When the (11$\bar{2}$0) face of RhLaSr$_2$ [No. 160] (slab thickness = 4.1 Å) is calculated with r²SCAN, the calculated band gap is 0.00 eV. We ran GGA-PBEsol on ZnYAsO [No. 166] and found that its elastic constant C13 is 54.72 GPa, its elastic constant C33 is 182.2 GPa, its elastic constant C44 is 47.02 GPa, its Poisson's ratio (Hill average) is 0.273, its longitudinal speed of sound in a polycrystal is 5.331 km/s and its transverse speed of sound in a polycrystal is 2.979 km/s. We ran PBEsol+DMFT on the neutral Cu_Ir defect (site 2 of 2) in tetragonal Ti2Ir2CoCuAl2 [P-4m2] (32-atom cell) and found that its largest lasting moment of a d shell in the paramagnet is 0.838 μB and its largest instantaneous moment of a d shell is 1.577 μB. We ran GGA-PBEsol on the (10-10) surface of NiCu2 [P-3m1] (10.8 Å film) and found that its work function is 4.82 eV. We ran PET-OMAD-S (machine-learned potential) on GaAl$_3$Cu$_4$Ag$_4$Ti$_4$ [No. 215] and found that its shear modulus (Hill average) is 30.79 GPa, its Young's modulus (Hill average) is 85.41 GPa, its highest zone-centre vibration of the computed cell is 290.2 cm⁻¹, its energy of mixing from TiAgCuAl and TiAgCuGa in the F-43m structure is -0.009 meV/atom and its Poisson's ratio (Hill average) is 0.387. When the Va$_{Hf}^{0}$ defect in Ti$_2$HfN$_3$ [No. 129] (48 atoms per supercell) is calculated with r²SCAN, the mean outward shift of the defect site's first shell of neighbours is 0.063 Å and the largest shift of a host atom is 0.161 Å. We ran PBEsol+SOC on Sn substituting for Ni in Ni2GeO4 [Fd-3m] (25% Sn) (remark: doubtful: the moment doesn't fit the electron count, so bands are partly filled on this k-mesh) and found that its net spin moment of the cell is 4.474 μB, its largest spin moment on one atom is 1.315 μB and its largest orbital moment on one atom, in size is 0.124 μB. We ran HSE on the (110) surface of Ti4Co5Ag [P4/mmm] (8.4 Å film) and found that its calculated band gap is 0.00 eV. We ran HSE on the (110) face of AuNiTaTi [No. 99] (slab thickness = 4.5 Å) and found that its density of states within about 0.2 eV of the Fermi level is 0.454 states/eV per atom. When the Y$_{Ta}$ defect in wolframite-type gallium tantalate (1 in every 4 substituted) is calculated with GGA-PBEsol, the substitution energy is 3.82 eV. When the Te$_{Sb}$ defect (site 2 of 3) in Al$_2$AsSb [No. 8] (1 in every 8 substituted) is calculated with optB88-vdW (remark: doubtful), the density of states within about 0.4 eV of the Fermi level is 0.281 states/eV per atom. We ran HSE on the Sn$_{Ge}^{0}$ defect (site 1 of 3) in SnGe [No. 187] (36 atoms per supercell) and found that its calculated gap between filled and empty levels is 0.000 eV. When Cu$_5$Al$_3$Pt$_4$Ta$_2$Ti$_2$ [No. 42] is calculated with PET-OMat-S (machine-learned potential), the bulk modulus is 160 GPa. When InMoO$_4$ [No. 15] is calculated with r²SCAN, the mean distance from In to its 8 nearest neighbours is 2.312 Å. We ran GGA-PBEsol on Ba3WO6 [R-3] and found that its static permittivity is 16.7. We ran r²SCAN on the Te$_{Sb}$ defect in Al$_5$GaAs$_5$Sb [No. 156] (1 in every 4 substituted) and found that its lattice constant a is 4.073 Å, its lattice constant c is 19.97 Å, its mean distance from the doped site to its 4 nearest neighbours is 2.696 Å and its change in volume per atom is 0.091 %. When the (11$\bar{2}$0) face of Al$_2$HfSc$_4$ [No. 166] (slab thickness = 9.6 Å) is calculated with r²SCAN, the mean distance to the nearest neighbour is 2.876 Å, the distance between the film's outermost nuclei is 7.597 Å and the shortest distance between two atoms is 2.782 Å. We ran LDA on a film, in (100) orientation, of MoV$_2$Nb$_8$ (thickness ≈ 8 Å, indices referred to the ordered cell) and found that its calculated band gap is 0.00 eV. When VAg$_3$Se$_4$ [No. 215] is calculated with SevenNet-l3i5 (machine-learned potential), the Poisson's ratio (Hill average) is 0.381, the longitudinal speed of sound in a polycrystal is 2.207 km/s, the transverse speed of sound in a polycrystal is 0.966 km/s and the elastic Debye temperature is 103.6 K. When the (11$\bar{2}$0) face of Zn$_2$HgS$_2$Se [No. 156] (slab thickness = 6.0 Å) is calculated with PET-MAD-S 1.6+D3(BJ) (machine-learned potential), the surface energy is 0.53 J/m2. We ran BEEF-vdW on the (010) face of KCNSe [No. 14] (slab thickness = 7.5 Å) (remark: doubtful: it includes the strain energy of another functional's geometry) and found that its surface energy is 0.17 J/m2. We ran HSE on CaInO2Cl [C2/m] and found that its shortest distance between two atoms is 2.053 Å. We ran OFR2 on Cd$_4$Te$_3$Se [No. 8] and found that its energy of formation is -0.51 eV/atom. When the (110) surface of WSTe [F-43m] (9.0 Å film) is calculated with GGA-PBEsol, the work function is 4.81 eV.